First-principles data

ωB97M-V//ωB97X-D3(BJ) run on gaseous Nb(NtBu)(OH)2, name: (tert-butylimido)dihydroxoniobium finished: cation relaxation energy (E_relaxed − E_neutral geometry) = -0.42 eV, energy of the optimised anion relative to the vertically formed anion = -0.11 eV
ωB97M-V//ωB97X-D3(BJ) run on gaseous ReCl5, name: rhenium pentachloride finished: cation relaxation energy (E_relaxed − E_neutral geometry) = -0.18 eV, energy of the optimised anion relative to the vertically formed anion = -0.78 eV
ωB97M-V//ωB97X-D3(BJ) run on gaseous SiMe3(iBu), name: isobutyltrimethylsilane finished: cation relaxation energy (E_relaxed − E_neutral geometry) = -0.98 eV
ωB97M-V//ωB97X-D3(BJ) run on gaseous InMe(OAc), name: (acetato)(methyl)indium finished: cation relaxation energy (E_relaxed − E_neutral geometry) = -1.17 eV, energy of the optimised anion relative to the vertically formed anion = -0.45 eV
ωB97M-V//ωB97X-D3(BJ) run on gaseous ZnEt2(py), name: diethyl(pyridine)zinc finished: cation relaxation energy (E_relaxed − E_neutral geometry) = -0.90 eV
ωB97M-V//ωB97X-D3(BJ) run on gaseous SiOCl2, name: dichlorooxosilicon finished: cation relaxation energy (E_relaxed − E_neutral geometry) = -0.57 eV, energy of the optimised anion relative to the vertically formed anion = -1.41 eV
ωB97M-V//ωB97X-D3(BJ) run on gaseous MoCl5(OH), name: pentachloro(hydroxo)molybdenum finished: E(cation//rearranged cation) − E(cation//neutral) = -2.10 eV, energy of the optimised anion relative to the vertically formed anion = -0.29 eV
ωB97M-V//ωB97X-D3(BJ) run on gaseous TiO(OH), name: hydroxooxotitanium finished: cation relaxation energy (E_relaxed − E_neutral geometry) = -0.74 eV
ωB97M-V//ωB97X-D3(BJ) run on gaseous PhSH, name: benzenethiol finished: cation relaxation energy (E_relaxed − E_neutral geometry) = -0.14 eV
ωB97M-V//ωB97X-D3(BJ) run on gaseous CaI, name: calcium monoiodide finished: cation relaxation energy (E_relaxed − E_neutral geometry) = 0.01 eV, energy of the optimised anion relative to the vertically formed anion = -0.12 eV
ωB97M-V//ωB97X-D3(BJ) run on gaseous MoCl3(NH2), name: amidotrichloromolybdenum finished: cation relaxation energy (E_relaxed − E_neutral geometry) = -0.34 eV, energy of the optimised anion relative to the vertically formed anion = -0.88 eV
ωB97M-V//ωB97X-D3(BJ) run on gaseous HfCp2Me2, name: bis(cyclopentadienyl)dimethylhafnium (remark: an electronic state is unsure) finished: cation relaxation energy (E_relaxed − E_neutral geometry) = -0.74 eV